Task: estimate the PBEsol ΔSCF on r2SCAN+rVV10 geometries result for a surface Ru atom (bonded to 9 Ru, and to Cl of the adsorbate; level with the adsorbate-free surface's top heavy atom; one of 2 alike) beside intact adsorbed Si2Cl6 on clean Ru(0001) surface (adsorbed at an areal density of 0.99/nm²) (remark: its lab check passed, but had no case like this; at best metastable, as a reacted form is lower).
Answer: core-level Ru 3d5/2 binding energy (from the Fermi level, calibrated to one measured line) 279.73 eV and core-level Ru 3d5/2 binding-energy shift (relative to the substrate's own line) -0.26 eV